amorphous InGaZnO4 (cooled at 3 K/ps), Ga atom (bonded to 4 O; 3.66 Å from the defect) at an O vacancy holding one H (charge -1; as H on metal; the missing O was bonded to 2 Ga and 1 Zn; nearest metals Ga at 1.6 Å, Zn at 1.7 Å, Ga at 2.1 Å, Ga at 3.1 Å and Zn at 3.5 Å); LAK on r2SCAN geometries (remark: such values missed their lab check; a learned potential made the glass; it may ionize in a larger cell; metals trap two of the electrons, and in HSE06 such forms are almost never as stable as charge +1); quadrupole coupling C_Q of ⁷¹Ga: -19.3 MHz